DFT results

At the HSE06 on r2SCAN geometries level, an O atom (bonded to 3 In; 3.02 Å from the defect) at an O vacancy holding two H (charge 0; as two H on metals; the missing O was bonded to 1 In, 1 Ga and 1 Zn; nearest metals Ga at 1.9 Å, Zn at 2.3 Å, In at 2.5 Å, Ga at 2.8 Å and Ga at 3.1 Å) in amorphous InGaZnO4 (remark: such values missed their lab check; a learned potential made the glass; includes a lasting rearrangement of the glass) shows a nuclear quadrupole coupling constant C_Q of ¹⁷O of 5.13 MHz.